First-principles data

Rh self-diffusion along the coincidence interface of Rh(111) with Ti(0001), matched at 16:13 surface cells, rotated by 13.9°, Ti strained by 1.6% and 1.6% | DFT-PBEsol (remark: the same calculation in r2SCAN missed its lab check; an idealized interface; metastable, as the host can rebuild around the defect; the defect probably lies lower away from the interface) | formation energy of the Rh self-interstitial: 0.47 eV
Rh self-diffusion along the coincidence interface of Rh(111) with O-terminated α-quartz SiO2(0001), domain-matched at 13:4 surface unit cells, 13.9° twist, SiO2 carrying strains of -1.5% and -1.5% | DFT-r2SCAN (remark: this method missed its lab check; an idealized interface; metastable, as the host can rebuild around the defect) | formation energy of the Rh self-interstitial: 0.81 eV